tetragonal Pt4Mo in I4/m, -0.5% biaxial strain in the (001) plane | SCAN | computed VBM–CBM gap: 0.00 eV
orthorhombic BiLi4Cs2Sb in Pmm2 | r2SCAN+D4 | me*: 0.22 mₑ